Calculated properties

Calculations on an O atom (bonded to 1 Ga and 2 Zn; 2.29 Å from the defect) at interstitial H (charge +1; as a hydroxyl; nearest metals Zn at 2.3 Å, Ga at 2.4 Å, Zn at 2.8 Å, Zn at 2.9 Å and Zn at 3.1 Å) in a-InGaZnO4 (low density, 5.53 g/cc) with LAK on r2SCAN geometries (remark: such values missed their lab check; a learned potential made the glass) yield a quadrupole coupling C_Q of ¹⁷O of -3.65 MHz.